Task: estimate the DFT-r2SCAN result for Sc₂TiZnN (space group P4/mmm) (-4.5% uniaxial strain along [001]).
Answer: lattice constant a 4.415 Å, unit-cell parameter c 3.955 Å, mass density 4.678 g/cm^3, average nearest-neighbor distance 2.267 Å, smallest first-neighbour distance of titanium 1.977 Å and longest Ti bond length in the first coordination shell 1.977 Å

Task: estimate the DFT-HSE06 result for In5P2As3 (space group I-4m2) (+1.6% biaxial strain in the (110) plane).
Answer: lattice constant a 4.255 Å, unit-cell parameter c 30.56 Å, mass density 5.168 g/cm^3, average nearest-neighbor distance 2.614 Å, smallest first-neighbour distance of phosphorus 2.585 Å and longest P bond length in the first coordination shell 2.585 Å

Q: What does DFT-PBEsol give for WFeNi₆ (space group P4/mmm) (at 10 GPa)?
A: The lattice constant a is 3.507 Å, the unit-cell parameter c is 6.960 Å, the mass density is 11.48 g/cm^3, the average nearest-neighbor distance is 2.457 Å, the smallest first-neighbour distance of nickel is 2.449 Å and the longest Ni bond length in the first coordination shell is 2.492 Å.

Task: estimate the rev-vdW-DF2 result for ZrMo₂O₈ (zirconium molybdate) (space group P3̄m1) (-1% uniaxial strain along [11-20]).
Answer: lattice constant a 5.925 Å, unit-cell parameter c 5.890 Å, mass density 3.839 g/cm^3, average nearest-neighbor distance 1.793 Å, smallest first-neighbour distance of molybdenum 1.715 Å and longest Mo bond length in the first coordination shell 1.799 Å
As measured, unstrained ZrMo2O8 (monoclinic, C2/c) has a density of 4.771 g/cm³ (powder, X-ray density, X-ray diffraction).